Task: estimate the rev-vdW-DF2 result for Nb3TeBr7 (P3m1).
Answer: formation enthalpy -1.14 eV atom⁻¹